r²SCAN gives Sr2Ca2Bi2O in I4/mmm a magnetic moment per atom of 0.0 Bohr magnetons per atom.